Calculated properties

Task: estimate the RPBE//rev-vdW-DF2 result for the reaction Co(tmeda)Cl2* → CoCl2* + tmeda* on Si-terminated CoSi2(111) precovered with 2.7 N(CH3)2 per nm² (1.49 nm² cell, tmeda: tetramethylethylenediamine) (remark: a bond is so stretched that an adsorbate may be little more than its pieces; includes a transfer of charge that depends on the cell, and is probably overstated; DFT didn't follow the whole path; further bonds break past the saddle; the reactant is unbound in this method, so this means little; the top lies below the separated reactants or products).
Answer: activation barrier relative to the adsorbed reactant -0.16 eV

Q: What does rev-vdW-DF2 give for H abstraction from CH3OH* forming CH3O* and H* on Mo(321) functionalized with 1.8 acac per nm² (1.67 nm² cell, acac: acetylacetonate) (remark: this method missed its lab check on clean surfaces' barriers; the layer has a lower arrangement that the search missed)?
A: The activation barrier relative to the adsorbed reactant is 0.33 eV and the reverse reaction barrier with respect to separately adsorbed products is 2.21 eV.

Q: What does optB88-vdW//rev-vdW-DF2 give for the conversion of adsorbed (CH3)3CNH2 to adsorbed CH3C(CH2)(CH3)NH2 plus adsorbed hydrogen on Ir(111) covered beforehand by 1.9 hfac per nm² (1.61 nm² cell, hfac: hexafluoroacetylacetonate) (remark: the same calculation in rev-vdW-DF2 missed its lab check on clean surfaces' barriers)?
A: The activation barrier relative to the adsorbed reactant is 0.71 eV.

Q: What does optB88-vdW//rev-vdW-DF2 give for the reaction Ru(dmbd)(CO)3* → Ru(CH3C(CH2)C(CH2)CH2)(CO)3* + H* on Al-terminated RuAl(100) precovered with 1.2 dmbd per nm² (1.61 nm² cell, dmbd: 2,3-dimethylbutadiene) (remark: the same calculation in rev-vdW-DF2 missed its lab check on clean surfaces' barriers; the barrier may be far too high, as the path may not begin at the reactant's lowest pose)?
A: The activation barrier relative to the adsorbed reactant is 1.55 eV.